First-principles data

crystal & symmetry & functional & ΘD (elastic) [K] & lab value \\
\hline
ZnScAlO4 & Imma & r2SCAN meta-GGA & 678.5 & - \\
Zn2Pd3 & Fmmm & PET-OMAD-S (machine-learned potential) & 304.1 & - \\
GaAs & P63/mmc & GFN1-xTB (tight binding) & 201.7 & GaAs (zincblende, F-43m): Debye temperature = 344 K (300 K) \\
Ca4CSI2 & C2/m & DFT (PBE) & 286.8 & - \\